{"compound": "YCu3Al2", "space_group": "Cmcm, #63", "system": "neutral Cu_Al, relative to the pure elements, supercell of 24 atoms", "method": "r2SCAN", "E_f [eV]": 0.71}
{"compound": "La4B2O2N3", "space_group": "Cm", "method": "PBEsol", "volume [A^3/atom]": 14.4}
{"compound": "antifluorite dimagnesium carbide", "system": "(111) slab, 15.7 Å thick", "method": "HSE06", "surface energy [J m⁻²]": 0.95}
{"compound": "sodium titanium disulfide", "system": "(11-20) film, thickness ~10 Å, Li replacing the outermost Na atoms", "method": "LDA", "magnetic moment per atom [μ_B/atom]": 0.00}
{"compound": "Rb2TiCl4Br2", "space_group": "I4/mmm", "system": "(100) surface, 14.3 Å film", "method": "r2SCAN", "surface energy [J m⁻²]": 0.11}
{"compound": "Nb4Ru5Ir", "space_group": "P-1, #2", "method": "PBEsol", "remark": "without LO-TO splitting", "highest-frequency Γ mode without LO–TO splitting [cm⁻¹]": 246}
{"compound": "MnGe4Se5", "system": "(100) film, ≈9-Å-thick layer", "method": "SOGGA", "E_vac − E_CBM [eV]": 3.71}
{"compound": "ZrNiSi", "space_group": "I4/mmm, #139", "system": "(100) slab, 11.1 Å thick", "method": "PBEsol", "work function φ [eV]": 4.03}
{"compound": "KVCl6", "space_group": "F-43m, #216", "system": "(110) slab, 6.8 Å thick", "method": "HISS", "E_vac − E_CBM [eV]": 6.03}
{"compound": "Nb2CN", "space_group": "P-6m2, #187", "system": "(11-20) slab, 4.5 Å thick", "method": "HSE06", "theoretical band gap [eV]": 0.00}
{"compound": "NiAs-type SnCu", "space_group": "P63/mmc", "system": "Ga substituting for Cu, 1 in 16", "method": "PET-OMat-S (machine-learned potential)", "ΔE_sub [eV]": 0.16}
{"compound": "MgLu2Ni9", "space_group": "R3m, #160", "method": "PBEsol", "volume [A^3/atom]": 13.0}